First-principles data

Crystal, Symmetry, Method, Average nearest-neighbor distance for germanium atoms [Å]
Pd2CoGe7Sb, P1, r2SCAN, 2.376